Simulation summary

Calculations on monoclinic In(NO3)3·5H2O [C2/c] with r2SCAN+rVV10 yield a mean Bader charge on indium atoms of 2.12 e, a mean Bader charge on nitrogen atoms of 0.91 e, a mean Bader charge on hydrogen atoms of 0.66 e and a mean Bader charge on oxygen atoms of -0.82 e. With r2SCAN+rVV10, we obtain for rhombohedral Ac1 I1 Pd1 [R-3m] a mean Bader charge on palladium atoms of -1.10 e, a mean Bader charge on actinium atoms of 1.82 e and a mean Bader charge on iodine atoms of -0.72 e. Calculations on monoclinic Au1 Co2 Se12 Ta4 [C2/m] with r2SCAN+rVV10 yield a ρ × λ (worst axis) of 193 ×10⁻¹⁶ Ω m². With r2SCAN+rVV10, we obtain for triclinic C12H16Br2O2 [P-1] a conduction-band effective mass of 11.00 m_0. With r2SCAN, we obtain for orthorhombic As4 Ca1 La2 Pd4 [Pmmm] a minimum Pd–As interatomic distance of 2.44 Å, a minimum Ca–Pd interatomic distance of 3.16 Å and a minimum La–As interatomic distance of 3.19 Å. With r2SCAN, we obtain for tetragonal Cu1 La2 P4 Pd3 [P-4m2] a magnitude of the Cu quadrupole coupling constant of 4.11 MHz and a highest nuclear quadrupole resonance frequency of copper of 2.06 MHz. With r2SCAN, we obtain for monoclinic Bi1 Ca2 O6 Pt1 [P21/c] a bulk elastic modulus of 141 GPa. With r2SCAN+rVV10, we obtain for tetragonal C24H20BRb [I-42m] an energy spacing of the two uppermost valence bands of 0.00 eV. Calculations on monoclinic Cl5 I1 Rb6 [C2/m] with r2SCAN+rVV10 shifted to the HSE06 gap yield a direct absorption edge (α = 1 μm⁻¹) of 5.54 eV, a calculated offset of the absorption onset above the band gap of 0.07 eV, a direct absorption edge (α = 10 μm⁻¹) of 6.56 eV, a direct absorption coefficient at 589 nm of 0.00 per μm and an ideal solar cell efficiency for a 0.5 μm thick absorber with direct absorption only of 0.0 %. With r2SCAN, we obtain for Ac3Re2O10 [C2/m] a largest sphere-integrated spin magnetisation of 0.16 μ_B. With r2SCAN, we obtain for TbGaTeO6 [P312] (remark: 4f levels left out) a calculated electronic band gap of 4.04 eV. With r2SCAN+U, we obtain for FeCr2Ti3(PO4)6 [P1] a conduction-band density-of-states effective mass of 13 m_0, a 300 K effective density of conduction-band states N_C of 1.2e+21 cm⁻³, a CB1–CB2 separation within the CBM spin channel of 0.05 eV, an energy separation to the opposite-spin conduction band minimum of 0.01 eV, a valence-band density-of-states effective mass of 17 m_0 and a N_V (300 K) of 1.8e+21 cm⁻³. Calculations on trigonal Cs1 Er1 I6 Sn1 [P312] with r2SCAN+rVV10 yield a Cs 5p PDOS per atom integrated over occupied states of 6.0, an occupied Cs 5p band center relative to the valence band maximum of -7.80 eV, an Er 5d PDOS per atom integrated over occupied states of 1.8, a Sn 5s PDOS per atom integrated over occupied states of 2.0, an occupied Sn 5s band center relative to the valence band maximum of -5.09 eV and a Sn 5p PDOS per atom integrated over occupied states of 1.6. Calculations on orthorhombic In1 Sr1 [Cmcm] with r2SCAN yield a ρ × λ (worst axis) of 102 ×10⁻¹⁶ Ω m². Calculations on tetragonal Ga2 Sb1 Sn1 [I-42d] with r2SCAN+rVV10 yield an average atomic basin volume of gallium from Bader analysis of 22.8 Å^3, an average atomic basin volume of tin from Bader analysis of 32.7 Å^3 and an average atomic basin volume of antimony from Bader analysis of 36.0 Å^3. Calculations on rhombohedral Ag1 Ce3 Cs4 S8 [R-3m] with r2SCAN+rVV10 yield a density of states at the Fermi energy of 0.92 per eV per atom. Calculations on trigonal Br4 Cl3 Ta3 Te1 [P3m1] with HSE06 yield a calculated minimum direct energy gap of 1.55 eV, a calculated fundamental gap including spin–orbit effects of 1.55 eV and a calculated lowest direct bandgap including spin-orbit interaction of 1.55 eV. Calculations on Zr5Ti7O24 [P2] with r2SCAN yield an average atomic basin volume of zirconium from Bader analysis of 10.1 Å^3, an average atomic basin volume of titanium from Bader analysis of 7.0 Å^3 and an average atomic basin volume of oxygen from Bader analysis of 12.3 Å^3. With r2SCAN, we obtain for tetragonal Hf2 Pt9 Sb1 [P4/mmm] a formation enthalpy of -0.81 eV per atom. With r2SCAN+rVV10, we obtain for Cs2RbSb2Cl9 [P-3m1] a conduction-band effective mass of 0.79 m_0. With r2SCAN shifted to the HSE06 gap, we obtain for orthorhombic Ca1 Mo1 O6 Sr2 [Pmmn] a n_a(589 nm) of 2.17, a refractive index n_b at 589 nm of 2.16 and a refractive index at 589 nm for light polarized along c of 2.14. With HSE06, we obtain for TlUTe2Cl [P21/m] a calculated electronic band gap of 1.68 eV. Calculations on triclinic Ca2 Co1 O6 Pt1 [P-1] with r2SCAN+U yield a ρ × λ (worst axis) of 107 ×10⁻¹⁶ Ω m². Calculations on hexagonal Au1 C3 Ta2 V2 [P63/mmc] with r2SCAN yield a C 2p-band center vs. E_F (occupied states) of -4.68 eV.